With r2SCAN+rVV10, we obtain for TlSbO₃ (P3̄1c) a calculated offset of the lowest direct gap above the band gap E_g in a free-standing single layer of 0.27 eV, an isolated-layer ionization energy IE (work function if metallic) of 5.97 eV, a vacuum potential step across an isolated monolayer of 0.00 eV, a calculated band gap increase from bulk to freestanding monolayer of 0.74 eV and a net magnetic moment per unit area of a freestanding monolayer of 0 μB per nm².
Calculations on Ba2NiO3 (Immm) with r2SCAN+U yield a net magnetization of 0.0 μ_B/atom.
With DFT (PBEsol), we obtain for Ir/Co1/Ni3/Co1/Pd1/Zn1 at −1.6% strain a combined strain energy of the magnetic and cap layers of 2.41 J/m^2.
Calculations on beta-lithium stannate with DFT (r2SCAN) yield a hydrogenic donor ionization energy E_D of 26.18 meV, a donor Bohr radius of 14.3 Å and a static permittivity ε_s in the screened Coulomb potential of a point charge of 19.0.